| Crystal | Space group | Case | Functional | Remark | Result |
|---|---|---|---|---|---|
| hcp Cu | P63/mmc | - | r²SCAN | - | average DOS within approximately ±0.2 eV of the Fermi level 0.310 states/eV per atom; mean magnitude of the group velocity on the Fermi surface 10.19 10⁵ m/s |
| Sr2CdTeO6 | C2/m | - | PBE | doubtful | hole effective mass (harmonic mean over directions) 2.557 mₑ |
| La5Sn3 | P63/mcm | lattice parameters set to La5Bi3 values | PBE | - | mean NN distance 3.324 Å; avg. NN distance at the Sn site (11 neighbors) 3.571 Å |
| CoCu5Sn6 | P-3m1 | - | PBE | - | a-axis length 4.135 Å; lattice constant c 15.32 Å; mass density 7.974 g/cm^3; mean NN distance 2.614 Å; minimum first-shell distance around Co 2.515 Å; longest Co bond length in the first coordination shell 2.642 Å |
| MgPb2S2Se | Imm2 | (100)-plane biaxial strain: +0.5% | PBE | - | electron effective mass 0.24 mₑ |
| PbF2 | Fm-3m | -3% biaxial strain in the (111) plane | PET-OMAD-S (machine-learned potential) | - | E(ε) − E(0) 8.765 meV/atom; avg. in-plane stress (+ = tension) -2.913 GPa |
| Sr2AuP | Cmcm | - | LDA | - | V/N 28.6 Å³ per atom |
| SeF4 | P212121 | - | PBE+D3(BJ) | doubtful | electron effective mass 3.47 mₑ |
| W2S3Se | R3m | - | PBE+D3(BJ) | - | E_f -0.84 eV atom⁻¹ |
| HfTiN2 | Pmmn | - | PBEsol | - | a-axis length 3.094 Å; b 4.372 Å; lattice constant c 6.159 Å; mass density 10.14 g/cm^3; mean NN distance 2.149 Å; minimum first-shell distance around Ti 2.118 Å |
| RhCuAl2 | P4/mmm | - | PET-OMAD-S (machine-learned potential) | - | elastic stiffness coefficient c44 103.9 GPa; Hill-averaged Poisson ratio 0.317; longitudinal sound velocity vl (polycrystalline) 5.823 km s⁻¹; speed of sound (shear waves, polycrystal) 3.016 km s⁻¹; Debye temperature from elastic constants 427.6 K |
| Sc3C2I | P-3m1 | lattice parameters set to Y3C2I values | PW91 | - | hole effective mass (harmonic mean over directions) 0.394 mₑ |
| PbSnSTe | P4/mmm | - | revTPSS | - | softest optical mode frequency at q = 0 (negative if unstable) -116.6 cm-1 |
| Sn2SiS4 | P21/c | uniaxial strain ε = +1.5% along [010] | rev-vdW-DF2 | - | V/N 24.3 Å³ per atom |
| Cd2HgSeTe2 | P3m1 | - | revPBE+D3(BJ) | - | Hill shear modulus 9.11 GPa; aggregate Young's modulus Y (VRH) 25.66 GPa; elastic stiffness coefficient c11 67.59 GPa; elastic stiffness coefficient c12 39.18 GPa; elastic stiffness coefficient c13 34.43 GPa |
| WS3 | Pm-3m | - | MACE-MPA-0 (machine-learned potential) | doubtful: it includes the strain energy of another functional's geometry | E_f 0.05 eV atom⁻¹ |